- LiCo₂S₂O₂ in Cm: DFT (PBEsol) DOS near EF (about ±0.4 eV) 0.575 states/eV per atom
- HfTi2VO8 in P2: DFT (PBEsol) magnetic moment per atom 0.08 Bohr magnetons per atom
- MoGeSi(110) in I4mm, thickness t = 11.6 Å: revPBE DOS near EF (about ±0.2 eV) 0.544 states/eV per atom
- CsRbPtI₆ in F-43m: DFT (PBEsol) V/N 39.3 Å3/atom
- Cu₃Ni in Pm-3m: WC (remark: doubtful: it includes the strain energy of another functional's geometry) E_form 0.02 eV/atom
- CsOs₂O₆ in I4₁/amd, substitutional H on the O site (H_O), 1 in every 24 substituted: DFT (PBE) (remark: doubtful: it includes the strain energy of another functional's geometry) energy of substitution 2.17 eV
- ordered Ba₀.₂₅Sr₀.₇₅F₂ in R-3m, substitutional Na on the Sr site (Na_Sr) (site 2 of 2), 1 in every 9 substituted: PBE+D3(BJ) total spin moment ms of the cell 1 μB, largest local spin magnetic moment μ_spin 0.078 μB
- alpha-quartz silicon(IV) oxide: MS2 calculated bandgap 6.25 eV; vs measured: band gap = 9.0 eV (quartz, approximate)
- Bi₂Sb₂Se₃Te₃ in Pm, 2D sheet, 1-layer-thick film: HSEsol (remark: doubtful) ionization potential 6.06 eV
- InGaAl₂P₄ in Pm, substitutional Ge on the P site (Ge_P) (next to 1 Al, 2 Ga and 1 In), doped with 6.25% germanium: DFT (PBE) cell length a 6.917 Å, lattice constant b 3.984 Å, unit-cell parameter c 6.914 Å, average of the 4 shortest interatomic distances from the doping site 2.503 Å, relative variation of the volume per atom 0.846 %
- HfZr2CN2 in Immm, (001) surface, 9.8 Å film: revPBE DOS near EF (about ±0.2 eV) 0.400 states/eV per atom
- TiNbRuAl2 in I4mm: r2SCAN meta-GGA V/N 15.5 Å3/atom
- TiMoS₂Se₂ in P-6m2, substitutional Sc on the Ti site (Sc_Ti), 1 in every 4 substituted: PBE+D3(BJ) energy of substitution -0.11 eV
- La₂NiSnO₆(010) in P2₁/c, thickness t = 11.6 Å: DFT (PBE) electron affinity χ 4.02 eV
- Fe2Si in I4/mmm: DFT (PBEsol) cell length a 2.661 Å, unit-cell parameter c 8.798 Å
- LiPt2Sn in P63/mmc, In substituting for Li, 1 in 8: DFT (PBEsol) (remark: doubtful: it includes the strain energy of another functional's geometry) energy of substitution 0.10 eV
- GeTe, sheet: DFT-LDA electron affinity χ 3.65 eV
- MnPdGe in P-62m: DFT (PBE) DOS near EF (about ±0.2 eV) 0.310 states/eV per atom, degree of spin polarisation around EF -37.43 %, largest local spin magnetic moment μ_spin 3.283 μB
- Ag (metallic silver), substitutional Cu dopant (Cu_Ag), 1 in every 27 substituted: DFT (PBEsol) energy of substitution 0.37 eV
- OsPtO₄(010) in Cmmm, thickness t = 6.4 Å: RPBE surface energy 0.50 J/m2
- MoSSe in P-3m1, sheet, 1 layer: rev-vdW-DF2 (remark: doubtful: it includes the strain energy of another functional's geometry) E_form -0.78 eV/atom
- InGaAlP₃(11-20) in P3m1, thickness t = 8.0 Å: revPBE ionization potential 5.42 eV
- Li₃NbS₄ in P-43m, substitutional As on the S site (As_S), doped with 25% arsenic: DFT (PBEsol) calculated largest energy gap near the Fermi level 1.879 eV, calculated highest occupied to lowest unoccupied eigenvalue gap 0.000 eV
- A15 triniobium aluminide in Pm-3n, neutral Nb vacancy (V_Nb), supercell size: 32 atoms: DFT (PBEsol) DOS near EF (about ±0.4 eV) 1.131 states/eV per atom
- Ta₂NbC₃(001) in Immm, thickness t = 14.2 Å: DFT (PBEsol) surface energy 3.72 J/m2
- GeSi₂N₄(100) in P2₁/m, thickness t = 13.5 Å: HSE06 hybrid DFT ionization potential 7.51 eV
- TiSn₂S₆, 2D sheet: DFT (PBEsol) E_form -0.69 eV/atom
- CoNi2Si6 in Immm: DFT-LDA V/N 12.5 Å3/atom
- ordered GaSe₀.₅S₀.₅, neutral Se vacancy (V_Se) in a sheet, 48-site supercell, all Δμ = 0 relative to the elemental phases: MACE-MPA-0 (machine-learned potential) energy of formation 2.13 eV
- LiNCO in Cm: DFT (PBE) calculated bandgap 4.79 eV
- ordered Sn₀.₅Si₀.₅O₂ in C222₁: DFT-LDA calculated bandgap 2.96 eV
- Pb₃Se₂Te(110) in I4/mmm, thickness t = 9.3 Å: DFT (PBEsol) electron affinity χ 3.87 eV